AM05 gives La2Al2SeS3 in Pm (remark: doubtful: the cell and its end members may not have kept one structure) a mixing energy relative to LaAlSe₂ and LaAlS₂ in the Pmn21 structure of 6.544 meV per atom.

WC gives BaAgZn₂ in Fm3̄m, No. 225 a DOS near E_F (about ±0.2 eV) of 0.792 states/eV per atom and an average Fermi velocity of 4.509 10⁵ m/s.